r2SCAN-D4//ωB97X-D3(BJ) run on vapor-phase elimination of atomic O from SeO(OH)2 to give Se(OH)2 (remark: not checked against measurements) finished: dissociation energy at 0 K = 4.29 eV
PBE0-D3(BJ)//ωB97X-D3(BJ) run on the gas-phase dissociation Re(OH)3 → Re(OH)2 + OH (remark: not checked against measurements; includes a large, rough spin-orbit shift; a ground state's spin is unsure) finished: dissociation energy at 0 K = 4.11 eV
B2GP-PLYP-D3(BJ)//ωB97X-D3(BJ) run on gas-phase dissociation InMe(iPr) → In(iPr) + CH3 (remark: not checked against measurements) finished: dissociation energy at 0 K = 1.05 eV
r2SCAN-D4//ωB97X-D3(BJ) run on gas-phase dissociation Si(O)MeF → SiMeF + O (remark: not checked against measurements) finished: dissociation energy at 0 K = 6.39 eV
PBE0-D3(BJ)//ωB97X-D3(BJ) run on the gas-phase dissociation PO2 → PO + O (remark: not checked against measurements) finished: dissociation energy at 0 K = 5.15 eV
r2SCAN-D4//ωB97X-D3(BJ) run on vapor-phase elimination of atomic Cl from CF3Cl to give CF3 (remark: not checked against measurements) finished: dissociation energy at 0 K = 3.58 eV
r2SCAN-D4//ωB97X-D3(BJ) run on gas-phase dissociation SiF4(NMe3) → SiF3(NMe3) + F (remark: not checked against measurements) finished: dissociation energy at 0 K = 6.60 eV
B2GP-PLYP-D3(BJ)//ωB97X-D3(BJ) run on gas-phase dissociation SiH2(NMe2) → SiH2 + NMe2 (remark: not checked against measurements) finished: dissociation energy at 0 K = 3.06 eV
CCSD(T)//ωB97X-D3(BJ) run on vapor-phase elimination of atomic F from C2F5Cl to give CF3CFCl, parent molecule: chloropentafluoroethane (remark: not checked against measurements) finished: dissociation energy at 0 K = 4.98 eV
B2GP-PLYP-D3(BJ)//ωB97X-D3(BJ) run on gas-phase dissociation Rh(dmae) → Rh + dmae, dmae: 2-dimethylaminoethoxo (remark: not checked against measurements; a ground state's spin is unsure; an atom's spin-orbit lowering may be too small) finished: dissociation energy at 0 K = 3.35 eV
r2SCAN-D4//ωB97X-D3(BJ) run on gas-phase dissociation ZrCpMe3 → ZrCpMe2 + CH3 (remark: not checked against measurements) finished: dissociation energy at 0 K = 2.88 eV
B2GP-PLYP-D3(BJ)//ωB97X-D3(BJ) run on gas-phase dissociation MoO2(acac) → MoO2 + acac, acac: acetylacetonato (remark: not checked against measurements) finished: dissociation energy at 0 K = 5.38 eV